First-principles data

Q: What does r2SCAN meta-GGA give for Hf₃Mg (space group #139)?
A: The bare conduction-electron plasma energy Ep is 2.39 eV, the lowest plasmon energy is 7.23 eV, the localized surface plasmon resonance quality factor −ε1/ε2 at 633 nm is 0.10, the fraction of incident sunlight absorbed by an opaque specimen is 39 %, the luminous transmittance of a 10 nm thick film is 21 % and the width of the photon-energy range with hyperbolic dispersion is 0.00 eV.

Q: What does r2SCAN meta-GGA give for Cu₂Rh₄B₃ (space group #38)?
A: The interband ε2 averaged over 800–2500 nm is 28.

Q: What does r²SCAN+rVV10 give for In₂LiKI₈ (space group #147)?
A: The EFG asymmetry parameter η at the In site is 0.00, the magnitude of CQ(In) is 6.75 MHz and the position of the highest-frequency peak in the indium NQR spectrum is 1.12 MHz.

Task: estimate the r2SCAN meta-GGA result for PbTl₂O₄ (space group #227).
Answer: Pb 6p electron count per atom (filled states) 0.9, centroid of the occupied Pb 6p PDOS (E_VBM = 0) -3.27 eV, O 2p electron count per atom (filled states) 4.9 and centroid of the occupied O 2p PDOS (E_VBM = 0) -2.97 eV

Task: estimate the r²SCAN+rVV10 result for Pt₂Te₃ (space group #166).
Answer: volume-normalized absorption cross section of a small nanosphere in water (400–700 nm) 16 μm²/μm³ and volume-normalized absorption cross section of a small nanosphere in water (700–1350 nm) 3.6 μm²/μm³

Q: What does r²SCAN + SOC give for half-Heusler RhScTe?
A: The SOC-induced split-off energy of the valence band is 0.24 eV, the valence-band spin-splitting energy is 0.00 meV and the conduction-band spin splitting is 0.00 meV.

Task: estimate the r2SCAN meta-GGA result for CuPd₄La₂Sb₃ (space group #115).
Answer: nearest-neighbour Pd–Cu distance 2.58 angstrom, nearest-neighbour Pd–Sb distance 2.58 angstrom and nearest-neighbour La–Sb distance 3.43 angstrom

Task: estimate the r²SCAN+U result for VNiO₄ (space group #12).
Answer: Ni 3d projected DOS at the Fermi level (states/eV per Ni atom) 0.29, V 3d projected DOS at the Fermi level (states/eV per V atom) 0.030 and O 2p projected DOS at the Fermi level (states/eV per O atom) 0.16

Task: estimate the r2SCAN meta-GGA result for SnNi₄La₂Ge₃ (space group #115).
Answer: unscreened plasma frequency 4.31 eV, rms band velocity at the Fermi level 4.34 ×10⁵ m/s, product of resistivity and mean free path 12.2 ×10⁻¹⁶ Ω m², minimum plasma frequency 3.43 eV, largest intraband plasma frequency 4.68 eV and best-axis ρλ 10.2 ×10⁻¹⁶ Ω m²

Task: estimate the r2SCAN meta-GGA result for AlMo₂ (space group #164).
Answer: Mo 4d projected DOS at the Fermi level (states/eV per Mo atom) 0.58 and Al 3p projected DOS at the Fermi level (states/eV per Al atom) 0.15

Task: estimate the r²SCAN+rVV10 result for NpBaRb₂S₄ (space group #10).
Answer: me* 9.30 m_e

Q: What does r2SCAN meta-GGA give for Pb₄SiO₄Br₄ (space group #14)?
A: The O 2p electron count per atom (filled states) is 5.0, the centroid of the occupied O 2p PDOS (E_VBM = 0) is -2.61 eV, the Br 4p electron count per atom (filled states) is 5.4 and the centroid of the occupied Br 4p PDOS (E_VBM = 0) is -1.22 eV.

Q: What does r²SCAN + SOC give for Pb₂Cd₂Rb₃Cs (space group #6)?
A: The valence-band spin-splitting energy is 21 meV, the conduction-band spin splitting is 63 meV and the SOC-induced spin-splitting parameter α (conduction band) is 0.95 eV Å.

Task: estimate the r²SCAN + SOC result for Pb₂Rb₂Si₂O₇ (space group #164).
Answer: r2SCAN band gap with spin-orbit coupling 3.67 eV

Task: estimate the r2SCAN meta-GGA result for GaSc₂S₄ (space group #227).
Answer: density of states at the Fermi energy 0.27 per eV per atom

Q: What does HSE06 hybrid DFT give for Sb₄SiTe₇ (space group #164)?
A: The calculated band-gap energy is 0.46 eV.

Task: estimate the HSE06 hybrid DFT result for ScAg₂TlF₆ (space group #148).
Answer: calculated lowest direct bandgap 5.22 eV, bandgap calculated with spin–orbit coupling (SOC) 5.02 eV and calculated spin-orbit-corrected direct band-gap energy 5.02 eV

Q: What does r²SCAN+rVV10 give for FeFrSe₂ (space group #15)?
A: The cell volume per atom is 33.1 A^3/atom.

Task: estimate the HSE06 hybrid DFT result for Li₂Mg₂MnFeP₄O₁₆ (space group #1).
Answer: magnitude of the largest Fe magnetic moment within atomic spheres 4.04 μ_B and magnitude of the largest Mn magnetic moment within atomic spheres 3.33 μ_B

Q: What does r2SCAN meta-GGA give for SnBa₄Ge (space group #15)?
A: The density of states at the Fermi level with spin-orbit coupling is 0.35 per eV per atom.

Q: What does r2SCAN meta-GGA give for OsLiNaCl₆ (space group #163)?
A: The magnetization M is 0.00 μB per atom.

Task: estimate the r²SCAN+rVV10 result for Rb2Tl2PbCl6 (space group C2/m).
Answer: ΔHf -1.63 eV per atom

Task: estimate the r2SCAN meta-GGA result for ThCr2Si2-type Ir₂HoSi₂.
Answer: interband ε2 averaged over 800–2500 nm 23

Q: What does r²SCAN+U+rVV10 give for TlPbCoCl5 (space group C2/c)?
A: The ΔHf is -1.14 eV per atom.